Q: What does r²SCAN+U give for Ba2NpMoO6 [C2/m, monoclinic]?
A: The total magnetic moment per atom is 0.00 Bohr magnetons per atom.